## Ru(0001) slab with H adatoms in threefold fcc sites at full monolayer coverage, Si atom (bonded to H and N, and to 3 Ru of the surface) of intact adsorbed SiH3(NEt2), coverage = 0.99/nm2
r2SCAN+rVV10 results
bond length d(Si-H): 1.50 Å
bond length d(Si-N): 1.76 Å
length of the shortest bond from silicon to surface ruthenium: 2.38 Å
longest Si–Ru bond length to the surface: 2.90 Å
z coordinate relative to the highest non-hydrogen atom of the slab without adsorbate: 2.2 Å

## the aqueous cleavage of the Si-N bond of Si(NHSiH3)2(NH2)-NH2 (a cluster model of silicon nitride) by two HF, 3 further explicit waters, etchant at 1 mol/L, its parts already together, associative path
ωB97M-V/SMD//B3LYP-D4 results
remark: this method missed its lab check
Gibbs free energy change from the separated reactants to the product complex at 25 °C: -107.8 kJ mol⁻¹

## 3-atom Sn cluster adsorbed on Si(111) whose top Si atoms each carry one CH3, not reacted with the substrate
DFT (PBEsol) results
remark: the same calculation in r2SCAN+rVV10 missed its lab check; may include a change of the surface itself
heaped or upright form energy, taken relative to the flat-lying form: -0.01 eV

## OH- and H-covered (10-10) face of AlN (one OH on each topmost aluminum, one H on each topmost nitrogen), etch step *NH + HI(g) → I (held as an anion, near the surface but with no covalent bond to it) + *NH-H (HI splitting its H-I bond), supercell cross-section 0.93 nm²
rev-vdW-DF2//r2SCAN+rVV10 results
remark: not checked against measurements; other bonds change too; the surface is metastable, as it has a lower form
energy change on forming the product from the separated reactants: -0.82 eV